Computed values

crystal, space group, system, method, remark, result
Ga2HfFeMn, I-4m2, -, DFT-PBEsol, -, lowest optical phonon frequency at Γ (imaginary shown as negative) 92.00 cm⁻¹
Pt4Cr, I4/m, -, MACE-MPA-0 (machine-learned potential), not the ground state, lowest optical phonon frequency at Γ (imaginary shown as negative) 83.33 cm⁻¹
SnSi4CGe4, I-4m2, -, MACE-MPA-0 (machine-learned potential), -, lowest optical phonon frequency at Γ (imaginary shown as negative) 42.46 cm⁻¹
CrVB4, Pmma, -, DFT-PBEsol, -, lowest optical phonon frequency at Γ (imaginary shown as negative) 157.0 cm⁻¹
BiInHg2Sr, C2/m, -, MACE-MPA-0 (machine-learned potential), -, lowest optical phonon frequency at Γ (imaginary shown as negative) 23.78 cm⁻¹
MnCu2Cl4, I-4, -, DFT-PBEsol, -, lowest optical phonon frequency at Γ (imaginary shown as negative) 28.80 cm⁻¹
Pd3V, P63/mmc, -, PET-OMat-S (machine-learned potential), -, lowest optical phonon frequency at Γ (imaginary shown as negative) 48.80 cm⁻¹
Pb2GeCl6, R-3m, -, r2SCAN+rVV10, -, lowest optical phonon frequency at Γ (imaginary shown as negative) -111.7 cm⁻¹
NiPd2Co2, I4mm, -, PET-OMat-S (machine-learned potential), -, lowest optical phonon frequency at Γ (imaginary shown as negative) 100.6 cm⁻¹
C16H12N2O8PtS4, P-1, 8 GPa, HSE06+D3(BJ), -, lowest optical phonon frequency at Γ (imaginary shown as negative) 80.68 cm⁻¹
Co6TiTa, Pmm2, -, MACE-MPA-0 (machine-learned potential), -, lowest optical phonon frequency at Γ (imaginary shown as negative) 79.54 cm⁻¹
Sc2Sr3O6, I4/mmm, -, SG4, -, lowest optical phonon frequency at Γ (imaginary shown as negative) 63.22 cm⁻¹; ⟨ε_∞⟩ 4.108; orientationally averaged refractive index in the long-wavelength limit 2.027; refractive index difference n_e − n_o -0.012
SnNi5P, P4/mmm, -, DFT-PBEsol, -, lowest optical phonon frequency at Γ (imaginary shown as negative) 134.8 cm⁻¹
Pd3Au2Ga2, C2/m, -, PET-OMAD-S (machine-learned potential), -, lowest optical phonon frequency at Γ (imaginary shown as negative) 69.76 cm⁻¹
CaNi2AlIn, I-4m2, -, MACE-MPA-0 (machine-learned potential), -, lowest optical phonon frequency at Γ (imaginary shown as negative) 102.9 cm⁻¹
In4CuO7, C2/m, -, MACE-MPA-0 (machine-learned potential), -, lowest optical phonon frequency at Γ (imaginary shown as negative) -155.5 cm⁻¹
Sr2RuAgZn6, C2/m, -, DFT-PBEsol, -, lowest optical phonon frequency at Γ (imaginary shown as negative) 23.46 cm⁻¹
C2H2N6O4, P21/c, 2 GPa, rVV10, -, lowest optical phonon frequency at Γ (imaginary shown as negative) 46.33 cm⁻¹
Hf3CoO, Cmcm, -, DFT-PBEsol, -, lowest optical phonon frequency at Γ (imaginary shown as negative) 80.35 cm⁻¹
Al5Pt2Ti, I4/mmm, -, MACE-MPA-0 (machine-learned potential), -, lowest optical phonon frequency at Γ (imaginary shown as negative) 66.50 cm⁻¹
CBr4 phase II, -, 8 GPa, PET-OMAD-S+D3(BJ) (machine-learned potential), -, lowest optical phonon frequency at Γ (imaginary shown as negative) 20.01 cm⁻¹
Pt5W, P4/mmm, -, PET-OMat-S (machine-learned potential), -, lowest optical phonon frequency at Γ (imaginary shown as negative) 46.34 cm⁻¹
C3BrN, P21/m, -, PET-MAD-S 1.6+D3(BJ) (machine-learned potential), -, lowest optical phonon frequency at Γ (imaginary shown as negative) 16.40 cm⁻¹
TaNa3O4, I-42m, -, MACE-MPA-0 (machine-learned potential), -, lowest optical phonon frequency at Γ (imaginary shown as negative) 142.6 cm⁻¹
MnScSi, P4/nmm, -, SevenNet-l3i5 (machine-learned potential), -, lowest optical phonon frequency at Γ (imaginary shown as negative) 107.0 cm⁻¹
Pt6CrSb, P4/mmm, -, MACE-MPA-0 (machine-learned potential), -, lowest optical phonon frequency at Γ (imaginary shown as negative) 50.71 cm⁻¹
AlScYLaO6, R3, "(0001) biaxial strain, ε = -0.8%", DFT-PBEsol, -, lowest optical phonon frequency at Γ (imaginary shown as negative) 113.7 cm⁻¹; ⟨ε_∞⟩ 4.714; orientationally averaged refractive index in the long-wavelength limit 2.171; refractive index difference n_e − n_o -0.090
Pt2Ti4Si3Ge, Amm2, -, MACE-MPA-0 (machine-learned potential), -, lowest optical phonon frequency at Γ (imaginary shown as negative) 60.48 cm⁻¹
AlGa4N2As3, Imm2, -, PET-MAD-S 1.6 (machine-learned potential), -, lowest optical phonon frequency at Γ (imaginary shown as negative) 67.32 cm⁻¹
Na3Cl2Br, P-3m1, -, DFT-PBEsol, -, lowest optical phonon frequency at Γ (imaginary shown as negative) 72.41 cm⁻¹; ⟨ε_∞⟩ 2.702; orientationally averaged refractive index in the long-wavelength limit 1.644; refractive index difference n_e − n_o -0.006
Au2Al2SeS3, C2, -, PET-MAD-S 1.6 (machine-learned potential), -, lowest optical phonon frequency at Γ (imaginary shown as negative) 32.96 cm⁻¹
InPS2Se2, P1, -, DFT-HSE06, -, lowest optical phonon frequency at Γ (imaginary shown as negative) 59.48 cm⁻¹